Computed values

| Formula | Symmetry | Functional | Result |
|---|---|---|---|
| CuMnPO4 | Cmcm | r2SCAN+U | calculated density 4.66 g/cm³; energy above the lowest-energy combination of other phases 44 meV/atom |
| murdochite-type Ni6MnO8 | - | r2SCAN+U | calculated density 6.14 g/cm³; energy above the lowest-energy combination of other phases 1 meV/atom |
| Ca2CdZn2S5 | I-4m2, No. 119 | r²SCAN | calculated density 3.24 g/cm³; energy above the lowest-energy combination of other phases 190 meV/atom; cohesive energy 3.63 eV atom⁻¹ |
| ScGaO3 | C2/m, No. 12 | r²SCAN | calculated density 4.59 g/cm³; energy above the lowest-energy combination of other phases 0 meV/atom; cohesive energy 6.05 eV atom⁻¹ |
| strontium tellurate | P21/c, No. 14 | r2SCAN+rVV10 | calculated density 5.14 g/cm³; energy above the lowest-energy combination of other phases -92 meV/atom; cohesive energy 4.65 eV atom⁻¹ |
| Y2AuAl | Amm2, No. 38 | r²SCAN | calculated density 6.85 g/cm³; cohesive energy 4.51 eV atom⁻¹; DOS(EF) 0.69 per eV per atom |
| Fe7Ge5O18 | P1 | r2SCAN+U+rVV10 | calculated density 5.72 g/cm³; energy above the lowest-energy combination of other phases 30 meV/atom |
| Ti3MoN4 | Pm-3m, No. 221 | HSE06 | calculated density 6.45 g/cm³; energy above the lowest-energy combination of other phases 107 meV/atom |